Calculations on the complex formed by Sc on the Hf site and the Cu interstitial in monoclinic HfO2 (charge +1, spin 1/2, about C1 symmetry, nucleus: O with 1 Cu at 1.91 Å and 3 Hf at 2.13 to 2.20 Å, 1.91 Å from the atom with the most spin) with r2SCAN on HSE06 geometries (remark: in a test radical the isotropic part was over 25% off the all-electron value) yield an isotropic ¹⁷O hyperfine coupling a of -35.0 MHz and an axial ¹⁷O hyperfine coupling b (A∥ = a + 2b) of -17.7 MHz.
Calculations on the complex formed by Ge on the Al site and La on the Al site in α-Al2O3 (charge 0, spin 1/2, about C1 symmetry, nucleus: O with 2 Al at 1.81 to 1.94 Å, 1 Ge at 1.98 Å and 1 La at 2.15 Å, 1.98 Å from the atom with the most spin) with r2SCAN on HSE06 geometries (remark: this charge is never the stable one; in a test radical the isotropic part was over 25% off the all-electron value) yield an isotropic ¹⁷O hyperfine coupling a of -39.9 MHz and an axial ¹⁷O hyperfine coupling b (A∥ = a + 2b) of -10.4 MHz.